Simulation summary

Within HSE06 on r2SCAN geometries, an O atom (bonded to 2 In and 2 Zn; to 2 In and 1 Zn without the defect; 3.11 Å from the defect) at an O vacancy (charge +2; the missing O was bonded to 1 Ga and 2 Zn; nearest metals Ga at 2.2 Å, Zn at 2.4 Å, Zn at 2.6 Å, Ga at 3.2 Å and Ga at 3.5 Å) in amorphous In-Ga-Zn oxide (In:Ga:Zn = 1:4:1) (remark: such values missed their lab check; a learned potential made the glass; includes a lasting rearrangement of the glass) is found to have a quadrupole coupling C_Q of ¹⁷O of 3.97 MHz. Within HSE06 on r2SCAN geometries, an O atom (bonded to 4 Zn; 2.88 Å from the defect) at an O vacancy holding two H (charge 0; as two H on metals; the missing O was bonded to 3 In; nearest metals In at 1.9 Å, In at 2.3 Å, In at 2.4 Å, Zn at 3.2 Å and Zn at 3.3 Å) in amorphous In-Zn-O with In:Zn = 1:1 (remark: such values missed their lab check; a learned potential made the glass; includes a lasting rearrangement of the glass) is found to have a quadrupole coupling C_Q of ¹⁷O of 3.07 MHz. Within HSE06 on r2SCAN geometries, an O atom (bonded to 2 In and 2 Zn; 2.58 Å from the defect) at an O vacancy holding one H (charge -1; as H on metal; the missing O was bonded to 4 In; nearest metals In at 2.0 Å, In at 2.2 Å, In at 2.3 Å, In at 2.6 Å and Zn at 3.5 Å) in amorphous In-Zn-O with In:Zn = 2:1 (remark: such values missed their lab check; a learned potential made the glass; it may ionize in a larger cell; metals trap two of the electrons, and in HSE06 such forms are almost never as stable as charge +1) is found to have a quadrupole coupling C_Q of ¹⁷O of 3.31 MHz. Within LAK on r2SCAN geometries, an O atom (bonded to 2 Ga and 1 Zn; 3.04 Å from the defect) at an O vacancy (charge 0; the missing O was bonded to 1 Ga and 3 Zn; nearest metals Ga at 1.6 Å, Zn at 1.6 Å, Zn at 2.1 Å, Zn at 2.4 Å and Ga at 3.4 Å) in amorphous 1:3:6 indium-gallium-zinc oxide (remark: such values missed their lab check; a learned potential made the glass) is found to have a quadrupole coupling C_Q of ¹⁷O of 4.86 MHz. An O atom (bonded to 2 In and 1 Zn; 3.96 Å from the defect) at interstitial H (charge -1; as a hydroxyl; nearest metals Zn at 2.5 Å, Zn at 2.5 Å, Zn at 2.7 Å, Ga at 2.8 Å and In at 3.1 Å) in amorphous 1:1:2 indium-gallium-zinc oxide was studied in LAK on r2SCAN geometries (remark: such values missed their lab check; a learned potential made the glass; it may ionize in a larger cell; metals trap two of the electrons, and in HSE06 such forms are almost never as stable as charge +1; includes a lasting rearrangement of the glass), where its quadrupole coupling C_Q of ¹⁷O equals 3.50 MHz. An O atom (bonded to 1 In, 1 Ga and 1 Zn at 1.80 to 2.12 Å) in amorphous 10:1:1 indium-gallium-zinc oxide (defect-free, melt-quenched sample 6) was studied in DFT-r2SCAN (remark: such values missed their lab check; a learned potential made the glass), where its quadrupole coupling C_Q of ¹⁷O equals 5.36 MHz and its field-gradient asymmetry η equals 0.86. An O atom (bonded to 2 In and 1 Ga; 2.90 Å from the defect) at an O vacancy (charge +2; the missing O was bonded to 3 In; nearest metals In at 2.5 Å, In at 2.6 Å, In at 2.9 Å, Ga at 3.1 Å and In at 3.2 Å) in amorphous In-Ga-O with In:Ga = 3:1 was studied in HSE06 on r2SCAN geometries (remark: such values missed their lab check; a learned potential made the glass; includes a lasting rearrangement of the glass), where its quadrupole coupling C_Q of ¹⁷O equals 4.14 MHz. An O atom (bonded to 2 Ga and 1 Zn; to 2 Ga and 2 Zn without the defect; 2.81 Å from the defect) at an O vacancy holding one H (charge +1; as H on metal; the missing O was bonded to 1 Ga and 2 Zn; nearest metals Zn at 1.7 Å, Zn at 2.0 Å, Ga at 2.9 Å, Ga at 3.0 Å and Ga at 3.4 Å) in amorphous Ga-Zn-O with Ga:Zn = 1:1 was studied in LAK on r2SCAN geometries (remark: such values missed their lab check; a learned potential made the glass), where its quadrupole coupling C_Q of ¹⁷O equals -5.73 MHz. Within DFT-r2SCAN, an O atom (bonded to 2 Ga and 1 Zn; 3.71 Å from the defect) at interstitial H (charge +1; as a hydroxyl; nearest metals Ga at 2.3 Å, Zn at 2.3 Å, Ga at 2.6 Å, Ga at 2.7 Å and Ga at 2.8 Å) in amorphous Ga-Zn oxide (Ga:Zn = 5:1) (remark: such values missed their lab check; a learned potential made the glass; includes a lasting rearrangement of the glass) is found to have a quadrupole coupling C_Q of ¹⁷O of 5.59 MHz and a field-gradient asymmetry η of 0.28. An O atom (bonded to 2 In and 2 Zn at 1.97 to 2.23 Å) in amorphous In-Zn-O with In:Zn = 1:2 (defect-free, melt-quenched sample 6) was studied in HSE06 on r2SCAN geometries (remark: such values missed their lab check; a learned potential made the glass), where its quadrupole coupling C_Q of ¹⁷O equals 2.14 MHz. Within DFT-r2SCAN, an O atom (bonded to 1 In, 1 Ga and 1 Zn; 2.39 Å from the defect) at an O vacancy with one H 3.4 Å away (charge -1; as H on metal; the missing O was bonded to 2 Ga and 2 Zn; the metals nearest to the vacant site are Zn at 1.3 Å, Zn at 1.6 Å, Ga at 2.3 Å, In at 2.8 Å and Ga at 3.2 Å) in a-InGaZnO4 (cooling rate 3 K/ps) (remark: such values missed their lab check; a learned potential made the glass; it may ionize in a larger cell; metals trap two of the electrons, and in HSE06 such forms are almost never as stable as charge +1) is found to have a quadrupole coupling C_Q of ¹⁷O of -3.85 MHz and a field-gradient asymmetry η of 0.30. An O atom (bonded to 4 Zn at 1.94 to 2.09 Å) in amorphous Ga-Zn oxide (Ga:Zn = 1:5) (defect-free, quenched sample 6) was studied in HSE06 on r2SCAN geometries (remark: such values missed their lab check; a learned potential made the glass), where its quadrupole coupling C_Q of ¹⁷O equals 1.84 MHz.